Computed values

| Crystal | Symmetry | Case | Functional | Remark | Formation energy E_f [eV] |
|---|---|---|---|---|---|
| ordered Mg₀.₁₂₅Cd₀.₂₅Zn₀.₆₂₅O | Pm | neutral interstitial oxygen, 32-atom supercell, referenced to the pure elements | SevenNet-l3i5 (machine-learned potential) | - | 1.67 |
| LaSi₂TaO₈ | I4̄ | neutral interstitial silicon, 24-atom supercell, referenced to the pure elements | r2SCAN+rVV10 | - | 4.06 |
| Nb4InTe4Se4 | F-43m | neutral Nb vacancy, 52-atom cell, from the pure elements | PBEsol | doubtful: the cells may differ in a second way, such as a distortion that only some of them made, so their differences needn't come from the stated change | 2.76 |
| Zr₃PtNiAuZn₃ | P3 | neutral gold-on-zirconium antisite defect, 27-atom supercell, referenced to the pure elements | MS0 | doubtful: it includes the strain energy of another functional's geometry | 1.91 |
| Ca2PtPd3Al4 | P-4m2 | neutral Pt vacancy, 40-atom cell, from the pure elements | r2SCAN | - | 2.25 |
| La₂ScPt₄Al₃ | P4̄m2 | neutral platinum vacancy (site 3 of 3), 30-atom supercell, referenced to the pure elements | optPBE-vdW | doubtful: it includes the strain energy of another functional's geometry | 3.41 |
| ordered Ge₀.₇₅Si₀.₂₅ | R3m | neutral germanium vacancy (site 4 of 6), 72-atom supercell, Ge-rich conditions | PBEsol | doubtful | 2.01 |
| TiIrRhGa | I4̄m2 | neutral gallium vacancy, 32-atom supercell, referenced to the pure elements | rev-vdW-DF2 | doubtful: it includes the strain energy of another functional's geometry | 2.72 |
| ordered Cd₀.₂₅Zn₀.₇₅S₀.₅Se₀.₅ | P4̄m2 | neutral zinc vacancy (next to 4 Se), 32-atom supercell, referenced to the pure elements | r2SCAN | - | 3.85 |
| ordered Mg₀.₂Hg₀.₄Zn₀.₄S | R3m | neutral magnesium-on-zinc antisite defect (site 2 of 2), 30-atom supercell, referenced to the pure elements | PBEsol | - | -1.29 |
| MgAuF₅ | P1̄ | neutral gold-on-magnesium antisite defect, 28-atom supercell, referenced to the pure elements | r2SCAN | - | 9.02 |
| BaGaSnSb3 | P21/m | neutral Sb vacancy (next to 3 Sn), 24-atom cell, from the pure elements | r2SCAN | - | 1.39 |